YNiIn₂ (space group Cmcm) was studied in r²SCAN, where its number of electrons in occupied 5p states per In atom equals 2.3 and its centroid of the occupied In 5p PDOS (EF = 0) equals -2.85 eV.

Within r2SCAN+rVV10, Rb₃Bi₂As (space group C2/c) is found to have a number of electrons in occupied 4s states per As atom of 1.8, a centroid of the occupied As 4s PDOS (EF = 0) of -10.37 eV, a number of electrons in occupied 4p states per As atom of 3.9 and a centroid of the occupied As 4p PDOS (EF = 0) of -2.38 eV.

Within r2SCAN+rVV10, C17H11MnN5S2 (space group C2/c) is found to have a number of electrons in occupied 1s states per H atom of 0.6, a DOS-weighted average of E − E_VBM over occupied H 1s states of -6.84 eV, a number of electrons in occupied 3p states per S atom of 4.3 and a DOS-weighted average of E − E_VBM over occupied S 3p states of -2.65 eV.

Within r2SCAN+rVV10, Cs₂PtBr₄Cl₂ (space group I4/mmm) is found to have a number of electrons in occupied 5p states per Cs atom of 6.0, a DOS-weighted average of E − E_VBM over occupied Cs 5p states of -6.42 eV, a number of electrons in occupied 5d states per Pt atom of 8.2, a DOS-weighted average of E − E_VBM over occupied Pt 5d states of -3.42 eV, a number of electrons in occupied 4p states per Br atom of 5.4 and a DOS-weighted average of E − E_VBM over occupied Br 4p states of -1.53 eV.

Within r2SCAN+rVV10, YAu₂Te₃ (space group C2/m) is found to have a number of electrons in occupied 4d states per Y atom of 2.1, a number of electrons in occupied 5d states per Au atom of 9.7, a centroid of the occupied Au 5d PDOS (EF = 0) of -4.12 eV, a number of electrons in occupied 5s states per Te atom of 1.8, a centroid of the occupied Te 5s PDOS (EF = 0) of -11.10 eV and a number of electrons in occupied 5p states per Te atom of 4.4.

Within r²SCAN, Zr₂PdGa (space group P4/mmm) is found to have a number of electrons in occupied 4p states per Ga atom of 2.4 and a centroid of the occupied Ga 4p PDOS (EF = 0) of -2.60 eV.

Within r²SCAN, La₃In₂ (space group P4/mbm) is found to have a number of electrons in occupied 5p states per In atom of 2.2 and a centroid of the occupied In 5p PDOS (EF = 0) of -1.11 eV.

Within r2SCAN+rVV10, As₄Te₃ (space group R-3m) is found to have a number of electrons in occupied 5p states per Te atom of 4.0 and a centroid of the occupied Te 5p PDOS (EF = 0) of -3.43 eV.